Task: estimate the rev-vdW-DF2 result for CH2CCH adsorbed on N/Ti-terminated TiN(100).
Answer: shortest C-Ti distance (adsorbate C, surface Ti) 2.27 Å, r(C–H) within the adsorbate 1.09 Å and length of the longest C-C bond within the adsorbed species 1.36 Å